DFT results

## silicon carbide in P63mc, No. 186, 4H, relaxed (pure) shear in the (11-20)[0001] system
DFT (PBEsol) results
remark: past the first instability in r2SCAN
true shear stress (at 35% shear strain): 37.9 GPa

## gas-phase reaction MnCp(C2Me2)(CO)2 → MnCp(CO)2 + butyne, C2Me2: 2-butyne, butyne: 2-butyne
a collision-limit estimate on PBE0-D3(BJ) results
remark: not checked against measurements; a ground state's spin is unsure
log10 of an upper bound on the high-pressure rate constant in s⁻¹ (200 °C): 8.0
log10 of an upper bound on the high-pressure rate constant in s⁻¹ (300 °C): 10.1
log10 of an upper bound on the high-pressure rate constant in s⁻¹ (400 °C): 11.6

## ZnO (P63mc) with Se on 2.78% of the O sites (1.2×10²¹ cm⁻³), periodic array of neutral dopants, at the undoped r2SCAN lattice, no spin-orbit coupling
DFT (r2SCAN) results
remark: not checked against measurements; the valence band edge is ill-defined
shift on doping of the lowest level into which the valence band edge splits: -0.132 eV
spectral weight of the lowest level into which the valence band edge splits: 44 %
shift on doping of the second-lowest level into which the valence band edge splits: 0.236 eV
spectral weight of the second-lowest level into which the valence band edge splits: 48 %

## bare Ru(0001), reaction [C5HF6O2]* + HfCp(NMe2)3 → NMe2* + [C5HF6O2]Hf(C5H5)(NMe2)2* (HfCp(NMe2)3 = (cyclopentadienyl)tris(dimethylamido)hafnium) at a full inhibitor layer of hexafluoroacetylacetone (enol) (bound by Hhfac → C5HO2F6* + ½ H2; 2.5 per nm²), 1.57 nm² cell, gas at 10 Pa
transition-state theory on optB88-vdW//r²SCAN+rVV10 results
remark: not checked against measurements; from a constrained structure, not a true saddle; the final products' energy is unknown; with estimated vibrations
log10 of the net rate per site in s⁻¹, ignoring competing reactions (150 °C): -40.7
log10 of the net rate per site in s⁻¹, ignoring competing reactions (250 °C): -34.2
log10 of the net rate per site in s⁻¹, ignoring competing reactions (350 °C): -29.8

## InGaZnO4 (amorphous), O atom (bonded to 3 In and 1 Ga; 3.47 Å from the defect) at an O vacancy holding two H (charge +2; as one H on metal and a hydroxyl; the missing O was bonded to 1 In, 1 Ga and 1 Zn; nearest metals Zn at 1.9 Å, Ga at 2.0 Å, In at 2.5 Å, Ga at 2.7 Å and Ga at 3.1 Å)
DFT (r2SCAN) results
remark: such values missed their lab check; a learned potential made the glass; the sign means little, as η is near 1
quadrupole coupling C_Q of ¹⁷O: -2.26 MHz
field-gradient asymmetry η: 0.94

## Ru_6 cluster on the clean Ti-terminated TiN(111) surface, putative global minimum, unreacted with the surface
r²SCAN+rVV10 results
remark: this method missed its lab check; a much lower form may have been missed; a larger cell may hold a lower, longer shape; the slab's magnetism may be an artefact
energy per atom relative to the bulk metal: 0.25 eV
binding energy per atom against free atoms (positive if bound): 6.42 eV
energy to split into adsorbed clusters of 4 and 2 atoms: 0.24 eV
energy to split into adsorbed clusters of 3 and 3 atoms: 0.17 eV

## nickel monoaluminide in Pm-3m, No. 221, V_Ni defect
RPBE + dilute-defect thermodynamics with r²SCAN vibrations results
remark: the same calculation in r2SCAN missed its lab check on diffusion in compounds
log10 of the equilibrium concentration per lattice site at 400 °C (stoichiometric crystal): -4.9
log10 of the equilibrium concentration per lattice site at 400 °C (0.2 at.% excess Al): -2.4
log10 of the equilibrium concentration per lattice site at 400 °C (0.2 at.% excess Ni): -6.2

## indiffusion of atomic boron at the nickel/silicon-terminated NiSi(111) surface, axes b < a < c, 1.3 B atoms/nm², from its most stable site on the surface to that up to 2.15 Å deep
RPBE + harmonic transition-state theory on rescaled rev-vdW-DF2 geometries and vibrations results
remark: not checked against measurements
log10 of the rate constant in s⁻¹ (200 °C): 3.5
log10 of the rate constant in s⁻¹ (300 °C): 5.2
log10 of the rate constant in s⁻¹ (400 °C): 6.3

## gaseous TiMe3⁻, anion of: trimethyltitanium
ωB97M-V//ωB97X-D3(BJ) results
remark: a ground state's spin is unsure
ground-state spin multiplicity: 3

## CuAl in C2/m, Al on Cu's site paired with one Cu vacancy, cell with β = 125°
DFT (r2SCAN) results
remark: this method missed its lab check on diffusion in compounds; a lower path may exist
migration barrier (along a): 1.55 eV
activation energy of diffusion, formation plus migration (along a, stoichiometric crystal at 300 °C): 2.33 eV
migration barrier counted from the lowest metastable state on its path (along a): 1.47 eV
migration barrier (along b): 1.53 eV
activation energy of diffusion, formation plus migration (along b, stoichiometric crystal at 300 °C): 2.31 eV
migration barrier counted from the lowest metastable state on its path (along b): 1.38 eV

## Ni6Si2B in P-62m, No. 189, at the r2SCAN equilibrium geometry
PBEsol + Boltzmann transport with a constant mean free path results
remark: the same calculation in r2SCAN missed its lab check; so anisotropic that a polycrystal's value can lie far from the mean
apparent carrier density from the size of the mean Hall coefficient at 295 K: 8.62 ×10²² cm⁻³
Hall mobility at 295 K per nm of mean free path: 0.640 cm²/(V s)

## an isolated pair of neutral Mg and Pd atoms, lowest electronic state found, head-on collision, by centre-of-mass energy
scalar-relativistic CCSD(T) results
remark: not checked against measurements
distance of closest approach (at 1 eV): 1.782 Å
distance of closest approach (at 3 eV): 1.666 Å
distance of closest approach (at 10 eV): 1.465 Å
distance of closest approach (at 30 eV): 1.243 Å
distance of closest approach (at 100 eV): 0.986 Å
distance of closest approach (at 300 eV): 0.740 Å

## the gas-phase reaction Co(OAc)3 → Co(OAc)2 + OAc
r²SCAN-D4//PBE0-D3(BJ) results
remark: not checked against measurements; the functionals disagree widely
bond dissociation enthalpy at 298 K: 262.5 kJ/mol

## wurtzite CoO(0001) with 5.7 bridging OH per nm² (a model of cobalt's native oxide), reaction MoF6 → MoF5* + F*, 1.40 nm² cell
r²SCAN+rVV10 results
remark: not checked against measurements; a structure isn't fully relaxed; other bonds change too
reaction energy (from the separated reactants to the adsorbed products, with the surface annealed): -3.49 eV

## amorphous-phase HfO2, θ(F) = 6.7 nm⁻², ligand transfer F* + AlCl(CH3)2 → CH3* + AlFCl(CH3), which hands CH3 to a top Hf atom (originally bonded to 5 F and 1 O), periodic surface cell, 1.19 nm² in area
r²SCAN+rVV10 results
remark: one patch of a glass that a learned potential made; the surface is metastable, as it has a lower form
length of the new C-Hf bond in the product: 2.19 Å

## Zr-alloyed anatase TiO2 with 1 Zr on the Ti sublattice per 8 formula units, (101) film at +2% biaxial strain, space group P1, the ideal anatase cell's axes, single domain at 0 K and fixed strain
DFT (PBEsol) results
remark: the same calculation in r2SCAN+rVV10 missed its lab check; the cell is polar, so this may be a frozen ferroelectric's response
lowest principal static permittivity: 30.0
middle principal static permittivity: 66.1
highest principal static permittivity: 103

## Pd3Bi in Pmma, No. 51, DFT structure at the r2SCAN level, a axis longest and c shortest
PBEsol + Boltzmann transport with a constant mean free path results
remark: the same calculation in r2SCAN missed its lab check; a component's sign depends on the scattering that is assumed
ordinary weak-field Hall coefficient at 295 K (negative if electron-like) (field along a): -0.004 ×10⁻¹⁰ m³/C
ordinary weak-field Hall coefficient at 295 K (negative if electron-like) (field along b): -4.14 ×10⁻¹⁰ m³/C
ordinary weak-field Hall coefficient at 295 K (negative if electron-like) (field along c): -1.35 ×10⁻¹⁰ m³/C
ordinary weak-field Hall coefficient at 295 K (negative if electron-like) (averaged over directions): -1.83 ×10⁻¹⁰ m³/C

## aluminum nitride in P63mc, No. 186, Fe_Al at a c-type screw threading dislocation, b = [0001], u = [0001], lowest-energy core of those found, linear defect density 1/(10.0 Å)
DFT (r2SCAN) results
remark: this method missed its lab check in Si
binding energy to the dislocation (positive if they attract, charge 0): 1.78 eV
binding energy to the dislocation (positive if they attract, charge -1): 2.39 eV

## gaseous In(OiPr), name: isopropoxoindium
ωB97M-V//ωB97X-D3(BJ) results
remark: not checked against measurements
vertical ionization energy: 8.54 eV
adiabatic ionization energy: 8.18 eV
adiabatic electron affinity: 0.18 eV
anion vertical detachment energy: 0.24 eV

## added Rh atom in a-Ni55W45, relaxed from the largest voids, site-averaged
DFT (r2SCAN) results
remark: a learned potential made the glass
Bader charge of Rh (at rest): -0.62 e
Bader volume of Rh (at rest): 15.6 Å³
magnetic moment of Rh (at rest): 0.0 μB
distance from Rh to its nearest atom (at rest): 2.48 Å

## uncovered (110) face of tungsten, band of the in-plane vibration of H bonded to three W (mixed with the up-and-down vibration of H bonded to three W; the higher in wavenumber of 2 such; one mode per cell) at the reacting site before the step Cl* + H* → HCl (earlier: HCl dissociates at a bond to H), computational cell 1.1 nm² in area
rev-vdW-DF2 results
remark: such values missed their lab check in r2SCAN+rVV10
harmonic wavenumber: 865 cm-1

## α-quartz silica in P3221, No. 154, nearest-neighbor F_O–V_Si pair, charge 0, spin 1/2, about C1 symmetry, nucleus: O with 1 Si at 1.65 Å, with the most spin
hybrid DFT (HSE06) results
isotropic ¹⁷O hyperfine coupling a: -38.2 MHz
axial ¹⁷O hyperfine coupling b (A∥ = a + 2b): -135 MHz
quadrupole coupling eQVzz/h of ¹⁷O: -15.7 MHz
field-gradient asymmetry η: 0.47
net spin on the atom (in its Voronoi cell): 0.924 electrons
net s spin on the atom (in its PAW sphere): 0.012 electrons

## Ru_1 on clean RuAl(110)
r²SCAN+rVV10 results
remark: this method missed its lab check on barriers; functionals disagree on its spin; the slab's magnetism may be an artefact
hopping diffusion barrier in the easiest direction: 0.749 eV

## dissociative electron attachment to gas-phase SiCl2(AsH3) producing SiCl2⁻ and AsH3
B2GP-PLYP-D3(BJ)//ωB97X-D3(BJ) results
remark: not checked against measurements
thermochemical threshold energy at 0 K: -0.91 eV

## the aqueous reaction HOOCCOOH + Zn(OH)(OSn(OH)3)(H2O)2 → Sn(OH)3(OC(O)(C(O)(OH))) + Zn(OH)2(H2O)2, undissociated molecules at 1 mol/L in pure water, no explicit solvent
PBE0-D3(BJ)/SMD//B3LYP-D4 results
remark: checked against only a few measurements
Gibbs energy of reaction at 25 °C: -0.8 kJ/mol

## ZnO (P63mc) with Ga on 6.25% of the Zn sites (2.6×10²¹ cm⁻³), periodic array of neutral dopants, at the undoped r2SCAN lattice, no spin-orbit coupling
LAK on r²SCAN geometries results
remark: not checked against measurements
shift of the valence band edge on doping (aligned at the host's cores): -0.035 eV
spectral weight kept by the valence band edge: 81 %
share of the valence band edge on Ga: 0.1 %
shift of the conduction band edge on doping (aligned at the host's cores): -0.206 eV
spectral weight kept by the conduction band edge: 97 %
share of the conduction band edge on Ga: 6.2 %

## single W_Si defect 0.5 Å beneath the Si-terminated t-MoSi2(112) surface
RPBE on rescaled rev-vdW-DF2 geometries results
remark: the same calculation in rev-vdW-DF2 missed its lab check on pure metals; metastable, as a structure with a displaced host atom lies lower
substitution energy (W taken from solid W, Si returned to solid Si): 2.36 eV
segregation energy (from the like site 4.4 Å deep, negative if this site is favored): -0.08 eV

## gaseous RuH(OC6H5)(dmbd)(CO)2, dmbd: 2,3-dimethylbutadiene
ωB97X-V results
dipole moment: 3.71 D

## Ir6/Mo(110), most stable structure that is 3D or stands on the surface
r²SCAN+rVV10 results
shortest Ir-Ir distance within the cluster: 2.53 Å
shortest distance to a surface Mo atom: 2.41 Å
net Bader charge on the cluster: -3.33 e
net Hirshfeld spin moment on the cluster: 0.0 μB
adhesion energy against the free cluster frozen in this shape (positive if bound): 24.29 eV

## Cu_Rh at the Σ3 (112)[1-10] STGB in CsCl-type RhAl, one impurity atom per 0.87 nm²
RPBE results
remark: not checked against measurements
segregation energy from a substitutional site in bulk RhAl (negative if bound) (most stable site): -0.68 eV

## gas-phase reaction W(NtBu)2(OiPr)2 → W(NtBu)2(OH)(OiPr) + propene
ωB97M(2)//PBE0-D3(BJ) results
remark: not checked against measurements
activation enthalpy at 298 K (one step): 246.6 kJ/mol

## gaseous cyclo[C(CH2CH3)CH2CH2CH2CH2CH], 10 Pa in 100 Pa N2
unimolecular rate theory on ωB97M-V//PBE0-D3(BJ) results
remark: this method missed its lab check on main-group rates; faster routes may be missing
log10 of an upper bound on the total one-step unimolecular decomposition rate in s⁻¹ (100 °C): -24.1
log10 of an upper bound on the total one-step unimolecular decomposition rate in s⁻¹ (200 °C): -15.8
log10 of an upper bound on the total one-step unimolecular decomposition rate in s⁻¹ (300 °C): -9.9
log10 of an upper bound on the total one-step unimolecular decomposition rate in s⁻¹ (400 °C): -5.6
temperature at which an upper bound on the total one-step unimolecular decomposition rate reaches 0.01 s⁻¹: 515 °C